DFT results

amorphous Si60Al27B13 oxide was studied in r2SCAN+rVV10 (remark: a learned potential made the glass; this method failed its lab check; its conductivities tend to be low), where its κAF(600 K) equals 1.08 W m⁻¹ K⁻¹.
amorphous indium aluminum tin gallium oxide (In₀.₃₈Al₀.₂₉Sn₀.₁₇Ga₀.₁₆O₁.₅₈₅) was studied in r2SCAN+rVV10 (remark: a learned potential made the glass), where its mass density equals 5.718 g/cc, its Young's modulus equals 130.798 GPa, its cation coordination number (mean) equals 5.255, its average bond length equals 2.014 Å and its energy of formation equals -2.206 eV/atom.
Within r2SCAN+rVV10, amorphous titanium tantalum germanium oxide (Ti₀.₄₂Ta₀.₃Ge₀.₂₈O₂.₁₅) (remark: a learned potential made the glass) is found to have a mass density of 5.222 g/cc, a Young's modulus of 86.904 GPa, a cation coordination number (mean) of 5.196, an average bond length of 1.893 Å and an energy of formation of -2.771 eV/atom.
Si-site vanadium in a-SiO₂ was studied in HSE (remark: this method failed its lab check; a learned potential made the glass; HSE06 spreads holes too much in silica), where its site-to-site standard deviation of the ε(+1/0) transition level relative to the valence band maximum equals 0.08 eV and its site-to-site standard deviation of the ε(0/-1) transition level relative to the valence band maximum equals 0.14 eV.